Computed values

compound & symmetry & theory & remark & ΔHf [eV per atom] \\
\hline
SrCu2GeO4 & P3221 & MS0 & - & -1.6 \\
ordered Li2Sn0.5Si0.5S3 & #8 & DFT (PBEsol) & - & -1.0 \\
AuP3O8 & #12 & HSE06 hybrid DFT & - & -1.8 \\
InGa3NAs3 & #156 & PET-OMat-S (machine-learned potential) & - & 0.0 \\
ordered ZnAs0.75P1.25 & #1 & DFT (PBEsol) & - & -0.2 \\
Hf2Cr2AlC3 & #194 & DFT (PBEsol) & - & -0.5 \\
Pd6Cu2Zn & #69 & PET-OMat-S (machine-learned potential) & - & -0.2 \\
Cu6InGe & #123 & r²SCAN+rVV10 & - & 0.0 \\
NiAg6 & #166 & r2SCAN meta-GGA & - & 0.2 \\
FeCoPt2 & #47 & r2SCAN meta-GGA & doubtful: it includes the strain energy of another functional's geometry & -0.3 \\
SbInPAs & #160 & r²SCAN-L & doubtful: it includes the strain energy of another functional's geometry & 0.1 \\
Sc2MnNi3 & Cmmm & PET-OMat-S (machine-learned potential) & - & -0.3 \\
Cu2Co2TeO6 & #12 & DFT (PBEsol) & - & -0.6 \\
Al3B4P5As2 & #44 & PET-OMAD-S+D3(BJ) (machine-learned potential) & - & -0.2 \\
GeSb2S2Te2 & #25 & r2SCAN meta-GGA & - & -0.1 \\
Ti10Zn8InGa & I4/mmm & r2SCAN meta-GGA & - & -0.2 \\
InAlS3 & #221 & MS-PBEl & - & -0.1 \\
BaYLiTe3 & #11 & r2SCAN meta-GGA & - & -1.7 \\
Y2Pt2Ga3 & C2/m & r2SCAN meta-GGA & - & -1.0 \\
AgPd3Au2Sn8 & #6 & HSE06 hybrid DFT & - & -0.3 \\
CoPt2Ni3GeSi5 & Pmm2 & rMS-RPBEl & doubtful: it includes the strain energy of another functional's geometry & -0.4 \\
MnWC2 & #194 & DFT (PBEsol) & - & 0.0 \\
Ti8Co3Ag & #123 & PET-OMat-S (machine-learned potential) & - & -0.2 \\
GeSc2Te4 & #119 & GAM & - & -0.4 \\